ωB97X-D3(BJ) predicts that the gas-phase reaction of Pt(CH3)2(CO) with CH3CH2I giving the oxidative-addition product Pt(C2H5)(CH3)2I(CO) has an activation entropy at 298 K and 1 bar relative to the separated reactants on the singlet surface of -183.8 J/(mol K) and a zero-point energy of the singlet transition state relative to the separated reactants of 2.0 kJ/mol. r²SCAN on HSE06 geometries gives the (N_O–Sc_Zr) defect complex in m-ZrO2 (charge +1, spin 1/2, on the O site with 3 Zr at a mean 2.09 Å, about C1 symmetry, nucleus: Sc with 6 O at 2.06 to 2.27 Å and 1 N at 2.13 Å, part of the defect, 2.13 Å from the atom with the most spin) a Voronoi spin population of the atom of -0.006 electrons. LAK ΔSCF on r²SCAN geometries predicts that an O atom (of a hydroxyl; neighbours Zn at 2.01 Å (which has 3 O), Ga at 2.03 Å (4 O), Zn at 2.07 Å (4 O); H at 1.015 Å; 1.01 Å from the defect) at interstitial H (charge -1; as a hydroxyl; nearest metals Zn at 2.4 Å, Zn at 2.5 Å, Ga at 2.6 Å, Zn at 2.7 Å and Ga at 2.9 Å) in amorphous Ga-Zn-O with Ga:Zn = 1:1 (remark: a learned potential made the glass; metals trap two of the electrons; without the cell's charged background, about 0.2 eV higher per unit of positive charge) has a core-electron binding energy shift ΔCEBE of O 1s from the O mean in the defect-free film of 0.59 eV. HSE06 hybrid DFT predicts that Be on Al's site next to Ti on Al's site in wurtzite AlN in P63mc (charge -1, spin 1/2, about Cs symmetry, nucleus: Al with 4 N at 1.85 to 1.90 Å, 3.22 Å from the atom with the most spin, mean of 2 alike) has a Voronoi spin population of the atom of 0.004 electrons, a PAW-sphere s spin population of the atom of 0.001 electrons, a p-orbital spin population in the atom's PAW sphere of 0.001 electrons and a N_d↑ − N_d↓ in the atom's PAW sphere of 0.001 electrons.